| formula | symmetry | case | functional | remark | solute–vacancy binding energy (positive = attractive) [eV] |
|---|---|---|---|---|---|
| AlNi | Pm-3m, no. 221 | Zr diffusion by exchange with a vacancy, starting from an Zr_Ni–V_Ni pair, whose minimum-energy arrangement puts Zr on the Al sublattice | RPBE on r2SCAN geometries | not checked against measurements; the host rearranges differently round the pair and the lone vacancy | 0.25 |
| Si2Ti | Cmcm, no. 63 | Mo diffusion by exchange with a vacancy, on the Ti site, paired with a V_Ti, axes a < c < b | RPBE on r2SCAN geometries | not checked against measurements | 0.21 |
| AlSc | Pm-3m, no. 221 | Co diffusion by exchange with a vacancy, occupying the Al lattice site, associated with a missing Al atom | r²SCAN | not checked against measurements | -0.05 |
| Al3Ru2 | I4/mmm, no. 139 | Pd diffusion by exchange with a vacancy, starting from an Pd_Al–V_Al pair, whose minimum-energy arrangement puts Pd on the Ru sublattice | r²SCAN | not checked against measurements; the host rearranges differently round the pair and the lone vacancy | 0.58 |
| CuAl2 | I4/mcm | Cd migration by the vacancy mechanism, on Al's site, paired with a vacancy of Al | r²SCAN | not checked against measurements | 0.47 |
| CHf | Fm-3m, no. 225 | Si diffusion by exchange with a vacancy, occupying the C lattice site, associated with a missing C atom | RPBE on r2SCAN geometries | not checked against measurements | 0.12 |
| B2Hf | P6/mmm, no. 191 | Sn diffusion by exchange with a vacancy, occupying the Hf lattice site, associated with a missing Hf atom | PBEsol on r2SCAN geometries | not checked against measurements; may not be converged with the cell's size | 0.57 |